crystal, space group, system, theory, result
CuInAl₄O₈, "F4̄3m, No. 216", "neutral Al vacancy defect (Vac_{Al}), 28-atom cell", r²SCAN, M_tot per cell 3 Bohr magnetons; largest atomic spin magnetic moment 0.787 Bohr magnetons
NbWS₄, "P1, No. 1", -, rVV10, mean density of states in a window of roughly ±0.4 eV centred on E_F 0.494 states/eV per atom